Gd3Ni6Ga2 (Im-3m): calculated and measured properties

Lattice constant a: lab: 8.921 Å (Ce3Ni6Si2 type) | calculated: PBE+U 8.954 Å